Computed values

iron pyroborate(0 1 -1) surface (P-1), terminated by O over Fe by r2SCAN+U -> site-projected magnetic moment of the outermost Fe atoms 3.42 μ_B
wurtzite GaP (P63mc), interstitial Ga by r2SCAN with HSE06 band edges (remark: further charges may be stable) -> E(+1/0) - E_VBM 2.14 eV, E_CBM - E(+1/0) 0.02 eV
CaMg(AsO4)F (C2/c), Mo substitutional on As by r2SCAN with HSE06 band edges -> ZPL (h⁺ capture at q = 0) 4.55 eV, reorganisation energy λ for hole capture by a centre of charge 0 1.49 eV, avg. phonon energy (h⁺ capture at q = 0) 74 meV, lower limit of the Huang-Rhys parameter for hole capture at q = 0 20.1, classical barrier for nonradiative hole capture in charge state 0 1.57 eV, E_em (radiative h⁺ capture, initial charge 0) 3.06 eV
SrAl2Sb2O7 (R32), interstitial H atom, optimal growth conditions for forming the defect by r2SCAN with HSE06 band edges (remark: further charges may be stable) -> formation energy with the Fermi level at midgap 0.86 eV
olivine-type magnesium thioaluminate, Sc substitutional on Mg by HSE06 (remark: further charges may be stable) -> E(+1/0) - E_VBM 3.25 eV, E_CBM - E(+1/0) 0.81 eV
SmSbTe(0 0 1) surface (P4/nmm), terminated by Te over Sm by r2SCAN+rVV10 -> average surface stress (f_xx + f_yy)/2 (positive in tension) 1.9 N/m
InAsSe3 (C2/m), Sn substitutional on As by DD-RSH-CAM (remark: further charges may be stable) -> E(+1/−1) - E_VBM 0.78 eV, E_CBM - E(+1/−1) 0.43 eV
ilmenite nickel titanate(01-12) surface (R-3), terminated by O over O and NiTi by r2SCAN+U -> surface formation energy 1.35 J/m2